| crystal | symmetry | theory | result |
|---|---|---|---|
| Sr2PdPtAl4 | Amm2 | r²SCAN | principal component of the electric field gradient at the palladium site 7.59 ×10²¹ V/m²; (V_xx − V_yy)/V_zz at the Pd site 0.01; absolute value of the nuclear quadrupole coupling constant of palladium 121 MHz; highest NQR transition frequency for Pd 36.4 MHz |
| monoclinic Sc3Fe2Sn4 | C2/m, #12 | r²SCAN | principal component of the electric field gradient at the iron site 3.03 ×10²¹ V/m²; (V_xx − V_yy)/V_zz at the Fe site 0.93 |
| CeRhC2 | P43 | r²SCAN | principal component of the electric field gradient at the rhodium site 18.9 ×10²¹ V/m²; (V_xx − V_yy)/V_zz at the Rh site 0.14 |
| monoclinic WMoC | P21/c, #14 | r²SCAN | principal component of the electric field gradient at the tungsten site -17.3 ×10²¹ V/m²; (V_xx − V_yy)/V_zz at the W site 0.40; principal component of the electric field gradient at the molybdenum site -5.08 ×10²¹ V/m²; (V_xx − V_yy)/V_zz at the Mo site 0.58; absolute value of the nuclear quadrupole coupling constant of molybdenum 2.70 MHz; highest NQR transition frequency for Mo 0.766 MHz |